Simulation summary

compound  space group  system  theory  remark  isotropic hyperfine coupling constant of ⁶⁷Zn [MHz]  b(⁶⁷Zn) (hyperfine convention A∥ = a + 2b) [MHz]
ZnO (zinc monoxide)  -  silver-fluorine pair (Ag_Zn–F_O), charge +1, spin 1/2, about Cs symmetry, nucleus: Zn with 4 O at 1.95 to 1.99 Å, 3.06 Å from the atom with the most spin, mean of 2 alike  PBEsol on HSE06 geometries  the isotropic part lacks core polarization  -4.98  1.32
AlN (aluminium nitride)  -  germanium-zinc pair (Ge_Al–Zn_Al), charge -1, spin 1/2, about C1 symmetry, nucleus: Zn with 4 N at 2.01 to 2.06 Å, part of the defect, 3.24 Å from the atom with the most spin  DD-PBE0 on HSE06 geometries  this charge is never the stable one; the isotropic part lacks core polarization  0.23  0.06
monoclinic gallia  -  zinc-zirconium pair (Zn_Ga–Zr_Ga), charge +1, spin 1/2, on the Ga site with 4 O at a mean 1.84 Å and the Ga site with 6 O at a mean 2.00 Å, about C1 symmetry, nucleus: Zn with 4 O at 1.90 to 1.98 Å, part of the defect, 1.98 Å from the atom with the most spin  PBEsol on HSE06 geometries  the isotropic part lacks core polarization  -10.2  -2.07
GaN (gallium mononitride)  -  cadmium-zinc pair (Cd_Ga–Zn_Ga), charge 0, spin 1, about C1 symmetry, nucleus: Zn with 4 N at 2.00 to 2.02 Å, part of the defect, 2.02 Å from the atom with the most spin  HSE06  the isotropic part lacks core polarization  -20.0  -2.52
3C-SiC  F-43m  Zn on Si's site, 3C polytype, charge +1, spin 3/2, about Td symmetry, nucleus: Zn with 4 C at 2.07 Å, part of the defect, 2.07 Å from the atom with the most spin  r2SCAN on HSE06 geometries  the isotropic part lacks core polarization  -40.0  0.00
InGaZnO4 (indium gallium zinc oxide)  P2/m  gold at the gallium position (Au_Ga), Ga and Zn ordered in rows, charge -1, spin 1/2, about Cs symmetry, nucleus: Zn with 5 O at 1.99 to 2.12 Å, 3.13 Å from the atom with the most spin, mean of 2 alike  DD-PBE0 on HSE06 geometries  the isotropic part lacks core polarization  -4.07  0.07
tetragonal rutile tin(IV) oxide  -  tantalum-zinc pair (Ta_Sn–Zn_Sn), charge 0, spin 1/2, about Cs symmetry, nucleus: Zn with 5 O at 2.01 to 2.27 Å, part of the defect, 2.27 Å from the atom with the most spin  HSE06  the isotropic part lacks core polarization  -5.05  -0.18
alpha-Al2O3  R-3c  La on Al's site next to Zn on Al's site, charge 0, spin 1/2, about C1 symmetry, nucleus: Zn with 4 O at 1.88 to 2.06 Å, part of the defect, 2.43 Å from the atom with the most spin  HSE06  the isotropic part lacks core polarization  -10.2  -0.91